Simulation summary

compound  symmetry  system  method  result
CsK₂Na₃Mo₆O₁₂  #164  temperature: 300  Boltzmann equation in r²SCAN+U  mean width of the phonons, as a share of their frequency, in r2SCAN+U at 300 K 1.4 %; share of the lattice thermal conductivity that is tunnelling between modes at 300 K by the Boltzmann equation in r2SCAN+U 3.88 %
Sr₄Mn₃O₁₀  #64  temperature: 300  Boltzmann equation in r²SCAN+U  mean width of the phonons, as a share of their frequency, in r2SCAN+U at 300 K 3.4 %; share of the lattice thermal conductivity that is tunnelling between modes at 300 K by the Boltzmann equation in r2SCAN+U 28.59 %
Ti₅V₂O₁₃  #2  temperature: 300  Boltzmann equation in r²SCAN+U  mean width of the phonons, as a share of their frequency, in r2SCAN+U at 300 K 4.1 %; share of the lattice thermal conductivity that is tunnelling between modes at 300 K by the Boltzmann equation in r2SCAN+U 33.19 %
CaCo6O12  P-1  temperature: 300  Boltzmann equation in r²SCAN+U  mean width of the phonons, as a share of their frequency, in r2SCAN+U at 300 K 0.6 %
Ag₂BiNi₂V₂O₈(AsO₄)  #142  temperature: 300  Boltzmann equation in r²SCAN+U  mean width of the phonons, as a share of their frequency, in r2SCAN+U at 300 K 5.3 %; share of the lattice thermal conductivity that is tunnelling between modes in r2SCAN+U at 300 K 67 %
ferrous oxide (FeO)  #119  temperature: 300  Boltzmann equation in r²SCAN+U  mean width of the phonons, as a share of their frequency, in r2SCAN+U at 300 K 3.7 %; share of the lattice thermal conductivity that is tunnelling between modes at 300 K by the Boltzmann equation in r2SCAN+U 1.65 %